formula  symmetry  method  remark  result
orthorhombic Al5 Mo1 Ru6  Immm, no. 71  r2SCAN  -  D(EF) 0.38 per eV per atom
trigonal Ga4 Mg3 Pd2 Zn2  P-3m1, no. 164  r2SCAN  -  D(EF) 0.30 per eV per atom
tetragonal Ga4 Zn1  P4/mmm, no. 123  r2SCAN  -  Ga quadrupolar coupling constant CQ (absolute value) 8.91 MHz; position of the highest-frequency peak in the gallium NQR spectrum 4.46 MHz
rhombohedral La1 Rh8 Sr3  R3m, no. 160  r2SCAN  -  dNN(Rh–Rh) 2.70 angstrom; Sr–Rh nearest-neighbor distance 3.15 angstrom; La–Rh nearest-neighbor distance 3.16 angstrom
orthorhombic Au2 Pd1 Y1  Fmmm, no. 69  r2SCAN  -  average QTAIM atomic volume of Y 13.5 Å³; average QTAIM atomic volume of Pd 19.0 Å³; average QTAIM atomic volume of Au 21.3 Å³
tetragonal Fe2 Ni1 W1  I-4m2, no. 119  r2SCAN  -  5d-projected electron count per W site in the occupied bands 5.1; tungsten 5d band centre (filled states only, Fermi level at zero) -3.28 eV; 3d-projected electron count per Fe site in the occupied bands 6.8; iron 3d band centre (filled states only, Fermi level at zero) -2.50 eV; 3d-projected electron count per Ni site in the occupied bands 8.8; nickel 3d band centre (filled states only, Fermi level at zero) -2.41 eV
tetragonal Co1 Ga2 Ni1  P4/mmm, no. 123  r2SCAN  -  lightness in the CIE L*a*b* color space 73; CIELAB a* 1; CIELAB b* 1; chroma (C*ab) 2
monoclinic La4 Se5 Sr1  C2/m, no. 12  r2SCAN+rVV10  -  lightness in the CIE L*a*b* color space 52; CIELAB a* -8; CIELAB b* 19; chroma (C*ab) 20
orthorhombic Nb1 Ni4  Imma, no. 74  r2SCAN  -  average volume per atom 12 Å³/atom
TiPd12In3  P4/mmm  r2SCAN  -  reflectivity (450 nm) 59 %; reflectivity (550 nm) 67 %; reflectivity (633 nm) 69 %; reflectivity (650 nm) 69 %
monoclinic Ga2 Pd8 Se1  C2/m, no. 12  r2SCAN  -  interband contribution to ε2 at 0.5 eV 70; interband contribution to ε2 at 0.75 eV 43; interband contribution to ε2 at 1 eV 30; interband contribution to ε2 at 1.25 eV 24; interband contribution to ε2 at 1.5 eV 23; interband contribution to ε2 at 2 eV 18
rhombohedral Pu3 S8 Ti1 Tl4  R-3m, no. 166  r2SCAN+rVV10  -  VB effective density of states at 300 K 6.6e+20 cm^-3; VB1–VB2 splitting in the spin channel of the VBM 0.00 eV; energy distance to the opposite-spin VBM 0.97 eV
monoclinic At1 Br4 In5  C2/m, no. 12  r2SCAN+rVV10  -  ⟨q_Bader⟩(In) 0.66 e; ⟨q_Bader⟩(At) -0.52 e; ⟨q_Bader⟩(Br) -0.70 e
triclinic C26H32Cd2N6O12  P-1, no. 2  r2SCAN+rVV10  -  H–O nearest-neighbor distance 0.98 angstrom; H–C nearest-neighbor distance 1.08 angstrom; C–O nearest-neighbor distance 1.26 angstrom; N–C nearest-neighbor distance 1.32 angstrom; dNN(C–C) 1.39 angstrom; Cd–O nearest-neighbor distance 2.24 angstrom
hexagonal La2 Si6 Sr1  P6/mmm, no. 191  r2SCAN  -  bandwidth of hyperbolic dispersion 0.00 eV; mean interband ε″ (800–2500 nm) 39
Ca4GaSb  Pnma  r2SCAN  -  average volume per atom 31 Å³/atom
chalcopyrite ZnGeSb2  I-42d  r2SCAN+rVV10  -  bulk modulus K 55 GPa
trigonal Ga1 Mo2 O8 Rb1  P-3m1, no. 164  r2SCAN  -  conduction-band effective mass 4.20 mₑ
orthorhombic K2 Pd3 Te4  Fmmm, no. 69  r2SCAN+rVV10  -  average volume per atom 29 Å³/atom
orthorhombic Ba1 Pd3 Sn1  Imma, no. 74  r2SCAN  -  E_f -0.6 eV per atom
trigonal Al1 Ge1 H1 Sr1  P3m1, no. 156  r2SCAN  -  in-plane electron effective mass m*ab 0.22 mₑ; effective mass of electrons along the crystallographic c axis 1.4 mₑ
monoclinic Cl2 I4 Rb2 Th1  C2/m, no. 12  r2SCAN+rVV10  -  average volume per atom 40 Å³/atom
tetragonal C4 Ca1 O4  I41/amd, no. 141  r2SCAN  -  Pugh ratio (K/G) 3.63; longitudinal wave velocity 6.69 km/s; sound velocity vT (shear mode) 3.00 km/s; average sound velocity 3.39 km/s; θD 424 K; amorphous limit of the lattice thermal conductivity 1.2 W/mK
Rb2CaH2F2  I4/mmm  r2SCAN  -  energy above the hull (EAH) 34 meV/atom; crystal binding energy relative to isolated atoms 3.36 eV per atom; density 3.03 g/cm3
LaCuBN  P4/nmm  r2SCAN  -  real dielectric function ε1(633 nm) -2.9; imaginary part of the dielectric function at 633 nm 3.5
monoclinic Cl6 Cu2 Ge1 Rb2  C2/m, no. 12  HSE06  -  calculated Eg (direct) 3.07 eV; calculated band gap with SOC 2.84 eV
trigonal In1 Y2 Zn6  P-3m1, no. 164  r2SCAN  -  calculated VBM–CBM gap 0.0 eV
monoclinic As1 Ru1 Te1  P21/c, no. 14  r2SCAN  -  pressure coefficient of the band gap dE_g/dP 7.0 meV/GPa; calculated bandgap volume deformation potential αV -0.90 eV; calculated logarithmic volume derivative of the minimum direct bandgap -0.80 eV; bulk modulus 130 GPa
hexagonal Al1 Mg6 Zn1  P-6m2, no. 187  r2SCAN  metallic, and in good metals electrons carry most of the heat  Pugh ratio (K/G) 2.16; longitudinal wave velocity 5.61 km/s; sound velocity vT (shear mode) 3.00 km/s; average sound velocity 3.35 km/s; θD 367 K; amorphous limit of the lattice thermal conductivity 0.87 W/mK
monoclinic Pb2 Rb2 S1 Te2  C2/m, no. 12  r2SCAN+rVV10 shifted to the HSE06 gap  -  refractive index in the long-wavelength limit 2.68; high-frequency dielectric constant 7.21; index of refraction at 589 nm 3.55; static electronic birefringence 0.309; birefringence at a wavelength of 589 nm 1.080; energy at which direct absorption first reaches 1 per micrometre 1.64 eV
monoclinic Cl3 Gd1 La1  C2/m, no. 12  r2SCAN+rVV10 shifted to the HSE06 gap  -  calculated absorption onset energy minus bandgap 0.11 eV; energy at which direct absorption first reaches 10 per micrometre 1.22 eV; coefficient of direct absorption for 589 nm light 29 per μm; ideal PCE at 0.5 μm absorber thickness (direct transitions only) 25.2 %
tetragonal B1 La1 N1 Pd1  P4/nmm, no. 129  r2SCAN  -  reflectivity (450 nm) 29 %; reflectivity (550 nm) 22 %; reflectivity (633 nm) 36 %; reflectivity (650 nm) 40 %